First-principles data

Calculations on CsRbAu6Se4 (cesium rubidium gold selenide) in Cm, No. 8 with r²SCAN yield a mean distance from the Au site to its first shell of neighbours of 3.073 Å.